Computed values

GeSe2 in the amorphous state, reaction Ge-Se + H2O → Ge-OH + H-Se of one molecule with one Ge-Se bond, at one 2.4 Å bond picked for a low product, with the attacked Ge bonded to 4 Se, and the leaving Se to 1 Se and 1 Ge at an angle of 108° to the bond by PBE0-D3(BJ) on r2SCAN+rVV10 geometries (remark: a learned potential made the glass; a higher saddle may lie on the way) -> calculated gap of the cell at Γ (at the transition state) 2.00 eV
CaMgSi2O6 in the amorphous state, reaction Si-O + HF → Si-F + H-O of one molecule with one Si-O bond, at one 1.6 Å bond picked as typical, with the attacked Si bonded to 4 O, and the leaving O to 1 Si, 1 Mg and 1 Ca at angles of 118° and 144° to the bond by PBE0-D3(BJ) on r2SCAN+rVV10 geometries (remark: a learned potential made the glass; the molecule splits at another bond first) -> calculated gap of the cell at Γ (in the product) 6.40 eV
SnO2 in the amorphous state, reaction Sn-O + H2O → Sn-OH + H-O of one molecule with one Sn-O bond, single site chosen for a low-energy product: bond length 1.97 Å, Sn under attack with 5 O neighbors, departing O with 2 Sn neighbors and a bond angle of 142° by PBE0-D3(BJ) on r2SCAN+rVV10 geometries (remark: a learned potential made the glass; the attacked bond doesn't fully break) -> calculated gap of the cell at Γ (at the transition state) 3.20 eV, calculated gap of the cell at Γ (in the product) 3.09 eV
silicon-rich hydrogenated amorphous silicon nitride (SiN:H) with 13% H (modelled as Si52N56H16), reaction Si-H + NH3 → Si-NH2 + H2 of one molecule with one Si-H bond, at one 1.49 Å bond picked as typical, with the attacked Si bonded to 1 H, 2 N and 1 Si, and the leaving H to 1 Si by PBE0-D3(BJ) on r2SCAN+rVV10 geometries (remark: the glass is a bond-switching model) -> calculated gap of the cell at Γ (before the molecule comes) 4.08 eV, calculated gap of the cell at Γ (with the molecule beside it, before it reacts) 4.02 eV, calculated gap of the cell at Γ (in the product) 4.07 eV
InGaZnO4 in the amorphous state, reaction In-O + HBr → In-Br + H-O of one molecule with one In-O bond, one In–O bond (2.19 Å, chosen for a low saddle-point energy), In under attack 6-fold coordinated by O, leaving O shared by 1 Zn and 3 In at 93°, 98° and 128° to the bond by PBE0-D3(BJ) on r2SCAN+rVV10 geometries (remark: a learned potential made the glass) -> calculated gap of the cell at Γ (before the molecule comes) 3.34 eV
Nb2O5 in the amorphous state, reaction Nb-O + CH3OH → Nb-OCH3 + H-O of one molecule with one Nb-O bond, one bond chosen for a low-lying TS, d(Nb–O) = 3.39 Å, ∠Nb–O–Nb = 113° and 134° from this bond, 5 O on the attacked Nb, 2 Nb on the leaving O by PBE0-D3(BJ) on r2SCAN+rVV10 geometries (remark: a learned potential made the glass; the attacked bond doesn't fully break) -> calculated gap of the cell at Γ (at the transition state) 4.75 eV, calculated gap of the cell at Γ (in the product) 4.66 eV
Si4O5N2 in the amorphous state, reaction Si-N + H2 → Si-H + H-N of one molecule with one Si-N bond, one representative bond, length 1.73 Å, reacting Si center with 2 O and 2 N neighbors, departing N with 3 Si at 131° and 131° relative to the bond by r2SCAN+rVV10 (remark: a learned potential made the glass; the attacked bond doesn't fully break; a higher saddle may lie on the way) -> calculated gap of the cell at Γ (at the transition state) 3.96 eV
GeO2 in the amorphous state, reaction Ge-O + NH3 → Ge-NH2 + H-O of one molecule with one Ge-O bond, single site chosen for a low-energy product: bond length 1.76 Å, Ge under attack with 4 O neighbors, departing O with 2 Ge neighbors and a bond angle of 142° by PBE0-D3(BJ) on r2SCAN+rVV10 geometries (remark: a learned potential made the glass) -> calculated gap of the cell at Γ (before the molecule comes) 5.71 eV, calculated gap of the cell at Γ (with the molecule beside it, before it reacts) 5.37 eV, calculated gap of the cell at Γ (at the transition state) 4.94 eV, calculated gap of the cell at Γ (in the product) 5.42 eV
Zr2Al2O7 in the amorphous state, reaction Zr-O + NH3 → Zr-NH2 + H-O of one molecule with one Zr-O bond, one typical reaction site, bond length 2.02 Å, first shell of the attacked Zr: 7 O, of the leaving O: 1 Al and 2 Zr at 106° and 121° to the bond by PBE0-D3(BJ) on r2SCAN+rVV10 geometries (remark: a learned potential made the glass; the attacked bond doesn't fully break) -> calculated gap of the cell at Γ (at the transition state) 5.94 eV, calculated gap of the cell at Γ (in the product) 6.00 eV
amorphous fluorinated silicon oxide (SiOF) with 7 at.% fluorine (simulation cell Si36F8O68), reaction Si-O + H2S → Si-SH + H-O of one molecule with one Si-O bond, at one 1.59 Å bond picked as typical, with the attacked Si bonded to 1 F and 3 O, and the leaving O to 2 Si at an angle of 153° to the bond by r2SCAN+rVV10 (remark: the glass is a bond-switching model; the attacked bond doesn't fully break) -> calculated gap of the cell at Γ (at the transition state) 4.86 eV, calculated gap of the cell at Γ (in the product) 4.88 eV
MgSiO3 in the amorphous state, reaction Si-O + HBr → Si-Br + H-O of one molecule with one Si-O bond, for a representative 1.62 Å bond between the Si under attack (bound to 4 O) and the leaving-group O (bound to 1 Si and 2 Mg, at 100° and 141° to the bond) by PBE0-D3(BJ) on r2SCAN+rVV10 geometries (remark: a learned potential made the glass) -> calculated gap of the cell at Γ (before the molecule comes) 6.43 eV
amorphous Hf2Si2O5N2, reaction Hf-O + NH3 → Hf-NH2 + H-O of one molecule with one Hf-O bond, at one 2.03 Å bond picked as typical, with the attacked Hf bonded to 5 O and 1 N, and the leaving O to 1 Si and 2 Hf at angles of 84° and 131° to the bond by r2SCAN+rVV10 (remark: a learned potential made the glass) -> calculated gap of the cell at Γ (before the molecule comes) 3.65 eV, calculated gap of the cell at Γ (with the molecule beside it, before it reacts) 3.54 eV
La2Si2O7 in the amorphous state, reaction La-O + HCl → La-Cl + H-O of one molecule with one La-O bond, one typical reaction site, bond length 2.51 Å, first shell of the attacked La: 7 O, of the leaving O: 1 Si and 2 La at 97° and 136° to the bond by PBE0-D3(BJ) on r2SCAN+rVV10 geometries (remark: a learned potential made the glass; the molecule falls apart with no barrier; the attacked bond doesn't fully break) -> calculated gap of the cell at Γ (in the product) 7.10 eV
amorphous ZnSnO3, reaction Sn-O + H2O → Sn-OH + H-O of one molecule with one Sn-O bond, at one 2.29 Å bond picked for a low product, with the attacked Sn bonded to 6 O, and the leaving O to 2 Zn and 2 Sn at angles of 97°, 102° and 133° to the bond by PBE0-D3(BJ) on r2SCAN+rVV10 geometries (remark: a learned potential made the glass; the attacked bond doesn't fully break) -> calculated gap of the cell at Γ (at the transition state) 3.12 eV, calculated gap of the cell at Γ (in the product) 3.25 eV
La2O3 in the amorphous state, reaction La-O + CH3OH → La-OCH3 + H-O of one molecule with one La-O bond, a single bond of length 2.36 Å selected for low TS energy, target La bound to 6 O, departing O bound to 4 La at 98°, 102° and 103° from the bond by PBE0-D3(BJ) on r2SCAN+rVV10 geometries (remark: a learned potential made the glass; the molecule falls apart with no barrier; the attacked bond doesn't fully break) -> calculated gap of the cell at Γ (in the product) 5.43 eV
LaAlO3 in the amorphous state, reaction La-O + HBr → La-Br + H-O of one molecule with one La-O bond, one 2.45 Å bond, chosen for its low-lying saddle point, between the attacked La (bonded to 7 O) and the leaving O (bonded to 1 Al and 2 La, at 96° and 122° to the bond) by PBE0-D3(BJ) on r2SCAN+rVV10 geometries (remark: a learned potential made the glass) -> calculated gap of the cell at Γ (before the molecule comes) 6.00 eV
hydrogenated amorphous silicon, with 10% H (modelled as H12Si108), reaction Si-Si + CH3OH → Si-OCH3 + H-Si of one molecule with one Si-Si bond, at one 2.29 Å bond picked as typical, with the attacked Si bonded to 2 H and 2 Si, and the leaving Si to 4 Si at angles of 101°, 103° and 132° to the bond by r2SCAN+rVV10 (remark: a learned potential made the glass; the attacked bond doesn't fully break) -> calculated gap of the cell at Γ (in the product) 1.29 eV
BPSG with an atomic ratio B:P:Si = 3:2:14 (modeled as Si28B6P4O75), reaction P-O + H2S → P-SH + H-O of one molecule with one P-O bond, local environment of one typical 1.56 Å bond: 4 O around the attacked P, 1 P and 1 Si around the departing O, with a 134° bond angle at the latter by PBE0-D3(BJ) on r2SCAN+rVV10 geometries (remark: the glass is a bond-switching model; the highest of 2 saddles; a higher saddle may lie on the way) -> calculated gap of the cell at Γ (at the transition state) 4.14 eV
amorphous HfAl2O5, reaction Al-O + H2 → Al-H + H-O of one molecule with one Al-O bond, at one 1.79 Å bond picked as typical, with the attacked Al bonded to 4 O, and the leaving O to 2 Al and 2 Hf at angles of 107°, 109° and 110° to the bond by PBE0-D3(BJ) on r2SCAN+rVV10 geometries (remark: a learned potential made the glass) -> calculated gap of the cell at Γ (before the molecule comes) 6.43 eV, calculated gap of the cell at Γ (with the molecule beside it, before it reacts) 6.39 eV
Si2N2O in the amorphous state, reaction Si-O + H2S → Si-SH + H-O of one molecule with one Si-O bond, scission of a representative 1.61 Å bond, with 1 O and 3 N around the attacked silicon and 2 Si subtending 163° at the leaving oxygen by r2SCAN+rVV10 (remark: a learned potential made the glass) -> calculated gap of the cell at Γ (before the molecule comes) 3.60 eV, calculated gap of the cell at Γ (with the molecule beside it, before it reacts) 3.64 eV, calculated gap of the cell at Γ (in the product) 3.42 eV
Si30B8O72 model of borosilicate glass with four B for every 15 Si, reaction B-O + HCl → B-Cl + H-O of one molecule with one B-O bond, local environment of one typical 1.37 Å bond: 3 O around the attacked B, 1 B and 1 Si around the departing O, with a 131° bond angle at the latter by PBE0-D3(BJ) on r2SCAN+rVV10 geometries (remark: the glass is a bond-switching model; the highest of 2 saddles) -> calculated gap of the cell at Γ (at the transition state) 7.08 eV
Ta2O5 in the amorphous state, reaction Ta-O + H2S → Ta-SH + H-O of one molecule with one Ta-O bond, scission of a representative 2.02 Å bond, with 6 O around the attacked tantalum and 2 Ta subtending 167° at the leaving oxygen by PBE0-D3(BJ) on r2SCAN+rVV10 geometries (remark: a learned potential made the glass) -> calculated gap of the cell at Γ (before the molecule comes) 5.48 eV, calculated gap of the cell at Γ (with the molecule beside it, before it reacts) 5.12 eV
TiSi2O6 in the amorphous state, reaction Ti-O + NH3 → Ti-NH2 + H-O of one molecule with one Ti-O bond, for a single site chosen for its low-energy transition state, bond length 1.82 Å, the Ti under attack bound to 6 O and the departing O to 1 Si and 1 Ti at 140° to that bond by PBE0-D3(BJ) on r2SCAN+rVV10 geometries (remark: a learned potential made the glass; the attacked bond doesn't fully break) -> calculated gap of the cell at Γ (at the transition state) 5.42 eV, calculated gap of the cell at Γ (in the product) 5.54 eV